Computed values

MACE-MPA-0 (machine-learned potential) predicts that Ti6Nb4CoPd in I4/mmm, #139 (+1.5% (110) biaxial strain) has a strain energy E_s of 1.494 meV per atom and an average in-plane normal stress (+ tensile, − compressive) of 0.993 GPa.

r2SCAN gives Cd2HgZnS4 in R3m, #160 (+3% [1-100] uniaxial strain, lateral dimensions fixed) a strain energy E_s of 5.969 meV per atom and a σ (uniaxial, tension positive) of 2.607 GPa.

PBEsol predicts that CaSbO2Cl in P21/m (+2% biaxial strain in the (001) plane) has a strain energy E_s of 4.037 meV per atom and an average in-plane normal stress (+ tensile, − compressive) of 1.698 GPa.

r2SCAN+rVV10 gives 1T-HfSe2 in P-3m1 (+3.6% shear strain between [1-100] and [11-20]) a strain energy E_s of 5.233 meV per atom and a σ_shear of 1.843 GPa.

Stillinger-Weber (force field) gives Zn5S2Se3 in Imm2, #44 (-1.2% strain applied along the [010] axis) a strain energy E_s of 0.819 meV per atom and a σ (uniaxial, tension positive) of -1.019 GPa.

OFR2 predicts that Mg2Pd3Sb in P-3m1, #164 (+2.4% (0001) biaxial strain) (remark: doubtful) has a strain energy E_s of 11.95 meV per atom.

PET-OMAD-S+D3(BJ) (machine-learned potential) gives CuHg2GaTe3S in Cm, #8 (+3.6% biaxial strain parallel to (001), zero out-of-plane strain) a strain energy E_s of 22.83 meV per atom and an average in-plane normal stress (+ tensile, − compressive) of 3.469 GPa.

r2SCAN predicts that rutile SnO2 in P42/mnm (-3% uniaxial strain along [110]) has a strain energy E_s of 13.66 meV per atom and a σ (uniaxial, tension positive) of -11.81 GPa.

TM predicts that B2 MnPd in Pm-3m (-2.4% biaxial strain in the (001) plane) (remark: not the ground state; doubtful) has a strain energy E_s of 3.142 meV per atom.

rVV10 gives Sr2TeI2 in P-3m1 (-1% biaxial strain in the (0001) plane) a strain energy E_s of 0.926 meV per atom and an average in-plane normal stress (+ tensile, − compressive) of -0.356 GPa.

rVV10 predicts that HfSe3 (hafnium triselenide) in P2_1/m, #11 (+0.75% strain applied along the [010] axis) has a strain energy E_s of 0.465 meV per atom and a σ (uniaxial, tension positive) of 0.841 GPa.

PET-MAD-S 1.6 (machine-learned potential) gives ScAl5N6 in P-4m2, #115 (+0.8% (110) biaxial strain) a strain energy E_s of 1.217 meV per atom and an average in-plane normal stress (+ tensile, − compressive) of 2.100 GPa.

GAM gives HgZn3STe3 in P3m1, #156 (+2.4% (10-10) biaxial strain) a strain energy E_s of 5.704 meV per atom and an average in-plane normal stress (+ tensile, − compressive) of 1.369 GPa.

Stillinger-Weber (force field) gives Zn6S5Te in Cm (+1% uniaxial strain along [010]) a strain energy E_s of 0.815 meV per atom and a σ (uniaxial, tension positive) of 1.220 GPa.

PBEsol gives Al2SnSe in I-42d, #122 (+1% (110) biaxial strain) a strain energy E_s of 1.676 meV per atom and an average in-plane normal stress (+ tensile, − compressive) of 0.999 GPa.

PET-OMAD-S (machine-learned potential) gives In2Al3N5 in R-3m, #166 (+2% strain applied along the [11-20] axis) a strain energy E_s of 4.103 meV per atom and a σ (uniaxial, tension positive) of 6.592 GPa.

r2SCAN gives Mg2SnPbS2Se2 in Cm (+2% uniaxial strain along [001]) a strain energy E_s of 1.581 meV per atom and a σ (uniaxial, tension positive) of 1.103 GPa.

HSE06 gives Pt8NiPd in P4/m, #83 (+0.8% (001) biaxial strain) (remark: doubtful) a strain energy E_s of 1.615 meV per atom and an average in-plane normal stress (+ tensile, − compressive) of 2.160 GPa.

PBEsol gives BeZnS2 in P-4m2 (+3% biaxial strain in the (001) plane, other dimensions held) a strain energy E_s of 15.63 meV per atom and an average in-plane normal stress (+ tensile, − compressive) of 5.129 GPa.

SevenNet-0 (machine-learned potential) predicts that open-framework elemental silicon (Si24) in Cmcm, #63 (+1.12% shear deformation between [010] and [001]) has a strain energy E_s of 0.186 meV per atom and a σ_shear of 0.242 GPa.

WC gives MgCd3Te4 in Pmm2, #25 (+2.4% shear deformation between [001] and [010]) a strain energy E_s of 1.084 meV per atom and a σ_shear of 0.422 GPa.

r2SCAN gives Cu2ZnSiSe2Te2 in Fmm2, #42 (+2% strain applied along the [001] axis) a strain energy E_s of 1.498 meV per atom and a σ (uniaxial, tension positive) of 1.028 GPa.

r2SCAN gives OsRuFe2P8 in C2/m, #12 (+2% strain applied along the [001] axis) a strain energy E_s of 7.805 meV per atom and a σ (uniaxial, tension positive) of 8.949 GPa.

SevenNet-0 (machine-learned potential) gives Co2Fe in C2/c, #15 (+2.4% [010] uniaxial strain, lateral dimensions fixed) a strain energy E_s of 4.138 meV per atom and a σ (uniaxial, tension positive) of 4.977 GPa.

TM gives 2H-YCuO2 in P63/mmc (-1% biaxial strain in the (0001) plane) a strain energy E_s of 2.221 meV per atom and an average in-plane normal stress (+ tensile, − compressive) of -1.953 GPa.

r2SCAN predicts that Al2Se5 in I4/m, #87 (+1% (001) biaxial strain) has a strain energy E_s of 0.590 meV per atom and an average in-plane normal stress (+ tensile, − compressive) of 0.365 GPa.

r2SCAN predicts that ilmenite LN (+1.5% shear deformation between [1-100] and [11-20]) has a strain energy E_s of 0.450 meV per atom and a σ_shear of 0.865 GPa.

mBEEF predicts that Cd3SnSe4 in I-42m, #121 (-2% strain applied along the [100] axis) has a strain energy E_s of 0.804 meV per atom and a σ (uniaxial, tension positive) of -0.340 GPa.

r2SCAN predicts that B3NP2 in Imm2, #44 (+1.5% strain applied along the [010] axis) has a strain energy E_s of 3.199 meV per atom and a σ (uniaxial, tension positive) of 7.248 GPa.

GFN1-xTB (tight binding) gives Pd (palladium) (+3.6% strain applied along the [110] axis) a strain energy E_s of 0.238 meV per atom and a σ (uniaxial, tension positive) of 1.165 GPa.

LDA gives Cd2HgZnSe4 in Cm, #8 (-0.8% (001) biaxial strain) a strain energy E_s of 0.743 meV per atom and an average in-plane normal stress (+ tensile, − compressive) of -0.562 GPa.

SevenNet-0 (machine-learned potential) gives RhCu2Ga in P4/mmm (+3% uniaxial strain along [110], other dimensions held) a strain energy E_s of 7.159 meV per atom and a σ (uniaxial, tension positive) of 5.529 GPa.